formula, system, theory, remark, "log10 uptake-rate ratio, Cu(111) over SnO2, at 150 °C (lower bound)", "log10 uptake-rate ratio, Cu(111) over SnO2, at 250 °C (lower bound)", "log10 uptake-rate ratio, Cu(111) over SnO2, at 350 °C (lower bound)", upper limit of the log10 uptake-rate ratio Cu(111)/SnO2 at 150 °C, upper limit of the log10 uptake-rate ratio Cu(111)/SnO2 at 250 °C, upper limit of the log10 uptake-rate ratio Cu(111)/SnO2 at 350 °C
"bare Cu(111) versus hydroxylated rutile SnO2(110), with 4.7 terminal OH and 4.7 bridging OH per nm²", "initial uptake of HfCl4 with no inhibitor, precursor supplied at 10 Pa", transition-state theory on optB88-vdW//r²SCAN+rVV10 (no better than guessing on published processes), "r2SCAN+rVV10 missed its lab check on sticking probabilities; first steps on ideal surfaces, not a film's selectivity; the limits are for a further step that takes 1 s or no time; this approach missed its lab check on selectivity; uptake on SnO2 may be too high", -8.1, -9.6, -10.6, 0.0, 0.0, 0.0